With transition-state theory on ωB97M-V//r²SCAN+rVV10, we obtain for the reaction [C8H18O3P]* + Ru(tmm)(CO)3 → [C8H18O3P]Ru(tmm)(CO)2* + CO (Ru(tmm)(CO)3 = tricarbonyl(trimethylenemethane)ruthenium) at a full inhibitor layer of octylphosphonic acid (bound by OctPO3H2 + OH* → PC8H18O3* + H2O; 4.1 per nm²) on non-crystalline SiO2 with 4.1 surface OH groups per square nanometer (1.45 nm² periodic slab, gas held at 10 Pa) (remark: not checked against measurements; from a constrained structure, not a true saddle; one patch of a glass that a learned potential made; the slab has a lower form; with estimated vibrations) an Arrhenius activation energy at 250 °C, relative to the adsorbed state of 4.38 eV, a log10 of the surface reaction rate constant relative to the adsorbed state, k in s⁻¹, T = 250 °C of -30.2 and a lg of the reactive collision probability at the surface at 250 °C of -42.5. Calculations on Mo(CO)6 adsorbed on F-terminated amorphous HfO2 (6.7 F nm⁻²) (1.19 nm² periodic slab, gas held at 10 Pa) with transition-state theory on ωB97M-V//r²SCAN+rVV10 (remark: not checked against measurements; includes a rearrangement of the surface; one patch of a glass that a learned potential made; the slab has a lower form) yield a log₁₀ of the equilibrium fractional surface coverage of the undissociated molecule at 250 °C, reactions excluded of -5.3. Calculations on the reaction [C2H3O2]* + Mo(CO)6 → [C2H3O2]Mo(CO)5* + CO at a full inhibitor layer of acetic acid (bound by AcOH → C2H3O2* + ½ H2; 5.6 per nm²) on TiN (100), bare (1.78 nm² periodic slab, gas held at 10 Pa) with transition-state theory on r²SCAN+rVV10 (remark: not checked against measurements; other bonds change too; with estimated vibrations) yield an Arrhenius activation energy at 250 °C, relative to the adsorbed state of 2.25 eV, a log10 of the forward prefactor in s⁻¹ at 250 °C, with the adsorbed state as the initial state of 10.6, a log10 of the surface reaction rate constant relative to the adsorbed state, k in s⁻¹, T = 250 °C of -11.0, a log10(k_rev/s⁻¹) at 250 °C of 5.8 and a lg of the reactive collision probability at the surface at 250 °C of -23.7. With transition-state theory on r²SCAN+rVV10, we obtain for the reaction HfCp(NMe2)3 → C11H22HfN3* + H* (by C-H scission; HfCp(NMe2)3 = (cyclopentadienyl)tris(dimethylamido)hafnium) at a full inhibitor layer of 1-octanethiol (bound by OctSH → C8H17S* + ½ H2; 5.7 per nm²), less one molecule per cell, on Ru(0001) (clean surface) (1.57 nm² periodic slab, gas held at 10 Pa) (remark: not checked against measurements; from a constrained structure, not a true saddle; the inhibitors move aside, over an unknown barrier; the reference layer relaxed to a lower form; with estimated vibrations) an Arrhenius activation energy at 250 °C, relative to the adsorbed state of 3.44 eV, a log10 of the forward prefactor in s⁻¹ at 250 °C, with the adsorbed state as the initial state of 8.4, a log10 of the surface reaction rate constant relative to the adsorbed state, k in s⁻¹, T = 250 °C of -24.7 and a lg of the reactive collision probability at the surface at 250 °C of -39.2. Calculations on bis(tert-butylimido)bis(dimethylamido)molybdenum adsorbed on a full inhibitor layer of aniline (bound by aniline → C6H6N* + ½ H2; 2.7 per nm²), less one molecule per cell, on W(110) (clean surface) (A = 1.48 nm² per cell) with rev-vdW-DF2//r²SCAN+rVV10 (remark: not checked against measurements) yield an energy change on adsorption of the intact molecule (negative if bound) of -1.04 eV. Calculations on the reaction SiMe2Cl2 → C2H5Cl2Si* + H* (by C-H scission; SiMe2Cl2 = dichlorodimethylsilane) on Cu(111) (clean surface) (A = 0.88 nm² per cell) with optB88-vdW//r²SCAN+rVV10 (remark: r2SCAN+rVV10 missed its lab check on barriers) yield an energy barrier with respect to the adsorbed state of 1.57 eV and a transition-state energy referenced to the reactants at infinite separation of 1.05 eV.